DFT results

| formula | symmetry | theory | result |
|---|---|---|---|
| tetragonal ScPtAu2 intermetallic | I4/mmm | r2SCAN | permittivity at 633 nm (ε1) 15; permittivity at 633 nm (ε2) 25 |
| tetragonal Ge3La2Pd4Sb | P-4m2 | r2SCAN | unscreened plasma energy of free electrons 4.29 eV; least unscreened plasma energy over polarisations 2.94 eV; lowest plasmon 12.51 eV; plasmonic quality −ε1/ε2 at 633 nm 0.14; sunlight absorbed by an opaque piece 42 %; daylight through a 10 nm film 34 % |
| hexagonal LiSSeTa | P63mc | r2SCAN | electrons per atom (filled shells, Ta 5d) 4.1; band centre from the valence band top (filled shells, Ta 5d) -3.59 eV; electrons per atom (filled shells, Se 4p) 4.6; band centre from the valence band top (filled shells, Se 4p) -4.56 eV; electrons per atom (filled shells, S 3p) 4.7; band centre from the valence band top (filled shells, S 3p) -5.02 eV |
| cubic Sc2CoNi intermetallic | Fm-3m | r2SCAN | bulk modulus 106 GPa |